First-principles data

[rev-vdW-DF2//r2SCAN+rVV10] Cl-covered Si0.5Ge0.5(100) surface (2×1, 1 Cl on each dimer atom), etch step (*Si)SiCl3 + HCl(g) → *SiH + SiCl4(g) (HCl breaking the last Si-Si back bond; once the site has reacted with 2 HCl), before its 2.38 Å bond breaks, the reacting Si has bonded neighbors Cl at 2.04, 2.04, 2.04 Å and Si at 2.38 Å, simulation cell area 1.22 nm² (remark: not checked against measurements; includes the strain of a crowded layer; one random arrangement of the alloy): E_ads of the reactant (negative if bound) = -0.17 eV
[r²SCAN] zinc telluride [No. 216], under (111)[11-2] shear, all other stress components relaxed: length of the most stretched Zn–Te bond at 57.8% shear strain = 2.923 angstrom
[HSE06 (relaxed in HSE06) + transition-state theory with r2SCAN prefactors] doubly H-occupied O vacancy in amorphous indium gallium zinc oxide (In:Ga:Zn = 10:1:1), site-averaged value (remark: a learned potential made the glass; not checked against measurements; in r2SCAN it would probably ionise first at some sites; a larger cell would probably lower r2SCAN's barrier at most sites): log10 of the rate per second for two H on metal sites converting to one H on metal and a hydroxyl, lowest-barrier path, charge 0, at 100 °C = -4.7, log10 of the rate per second for two H on metal sites converting to one H on metal and a hydroxyl, lowest-barrier path, charge 0, at 250 °C = 0.4
[LAK ΔSCF on r2SCAN geometries] TiN(001)/a-ZrO2/TiN(001) stack with 5.2 extra O atoms per nm², Ti atom (bonded to 5 N at 2.00 to 2.16 Å and 1 F at 2.10 Å; bonded to the added F; in the electrode's outer plane) at F on O's site (1.9 Å into the amorphous ZrO2 from the electrode's outer plane) in a stack (remark: atoms' shifts narrowly missed their lab check; one small model of the interface): Ti 2p3/2 core-electron binding energy (CEBE) from the Fermi level, with one-line calibration to experiment = 455.48 eV, Ti 2p CLS vs. the average BE in the defect-free electrode interior = 0.52 eV